* Sr2N2S (C2/c): r2SCAN meta-GGA energy separation to the next valence band of the same spin 0.16 eV
* RbCuMoCl$_{6}$ (C2): r2SCAN+U+rVV10 energy separation to the next valence band of the same spin 0.02 eV
* Zn2MnWO6 (P21/c): r2SCAN+U energy separation to the next valence band of the same spin 0.00 eV
* iron phosphate (P6$_{3}$mc): r2SCAN+U energy separation to the next valence band of the same spin 0.00 eV
* LiMn(PO4)2 (P-1): r2SCAN+U energy separation to the next valence band of the same spin 0.00 eV
* Li$_{2}$CuFeO$_{4}$ (P2/m): r2SCAN+U energy separation to the next valence band of the same spin 0.02 eV
* CuCo$_{3}$(PO$_{4}$)$_{4}$ (Pm): r2SCAN+U energy separation to the next valence band of the same spin 0.01 eV
* srebrodolskite (dicalcium ferrite): r2SCAN+U energy separation to the next valence band of the same spin 0.00 eV
* CoMnIO$_{6}$ (P$\bar{3}$1c): r2SCAN+U energy separation to the next valence band of the same spin 0.00 eV
* Li2Mn3PuS6 (C2/m): r2SCAN meta-GGA energy separation to the next valence band of the same spin 0.02 eV
* C$_{18}$H$_{28}$CoN$_{6}$O$_{12}$ (P$\bar{1}$): r2SCAN+rVV10 energy separation to the next valence band of the same spin 0.04 eV, magnitude of the VBM offset between spin channels 0.39 eV
* AgCo$_{2}$F$_{6}$ (P$\bar{1}$): r2SCAN+U energy separation to the next valence band of the same spin 0.00 eV
* Gd$_{3}$SbO$_{7}$ (Cmcm): r2SCAN meta-GGA energy separation to the next valence band of the same spin 0.06 eV
* Li$_{4}$PuO$_{5}$ (I4/m): r2SCAN meta-GGA energy separation to the next valence band of the same spin 0.76 eV
* Co$_{2}$Ta$_{2}$O$_{7}$ (C2/m): r2SCAN+U energy separation to the next valence band of the same spin 0.06 eV
* Li3FeAl2O6 (C2/m): r2SCAN+U energy separation to the next valence band of the same spin 0.00 eV
* Ba$_{3}$Sn$_{2}$MoO$_{9}$ (C2/m): r2SCAN+U energy separation to the next valence band of the same spin 0.04 eV
* RbK2MoO4 (Fmm2): r2SCAN+U energy separation to the next valence band of the same spin 2.78 eV
* NbVF$_{6}$ (Fm$\bar{3}$m): r2SCAN+U energy separation to the next valence band of the same spin 0.48 eV
* RbMnGeBr$_{5}$ (C2/c): r2SCAN+U+rVV10 energy separation to the next valence band of the same spin 0.67 eV
* Ac$_{3}$CuGa$_{2}$O$_{9}$ (P$\bar{3}$m1): r2SCAN meta-GGA energy separation to the next valence band of the same spin 0.25 eV
* TlCdCoCl$_{5}$ (C2/c): r2SCAN+U+rVV10 energy separation to the next valence band of the same spin 0.03 eV
* Tutton salt Tl$_{2}$Cu(SO$_{4}$)$_{2}$·6H$_{2}$O: r2SCAN meta-GGA energy separation to the next valence band of the same spin 0.00 eV, magnitude of the VBM offset between spin channels 0.62 eV
* K$_{2}$U$_{3}$WO$_{12}$ (P$\bar{1}$): r2SCAN+U energy separation to the next valence band of the same spin 0.89 eV, magnitude of the VBM offset between spin channels 0.04 eV